Calculated properties

r2SCAN on HSE06 geometries run on low quartz (silica), O_i–As_Si complex, charge 0, spin 1/2, about C1 symmetry, nucleus: Si with 4 O at 1.61 Å, 3.25 Å from the atom with the most spin (remark: the isotropic part lacks core polarization) finished: isotropic hyperfine constant a(²⁹Si) = 0.25 MHz, ²⁹Si dipolar hyperfine coupling T (A∥ = a_iso + 2T) = -0.41 MHz
PBEsol on HSE06 geometries run on beta-Si3N4 (space group P63/m), Mn on Si's site, charge 0, spin 3/2, about Cs symmetry, nucleus: Si with 4 N at 1.72 to 1.73 Å, 3.03 Å from the atom with the most spin (remark: the isotropic part lacks core polarization) finished: isotropic hyperfine constant a(²⁹Si) = -4.34 MHz, ²⁹Si dipolar hyperfine coupling T (A∥ = a_iso + 2T) = -0.68 MHz